Simulation summary

vdW-DF predicts that Mg$_2$Pd$_3$Sb [P$\bar{3}$m1] has a theoretical band gap E$_g$ of 0.00 eV.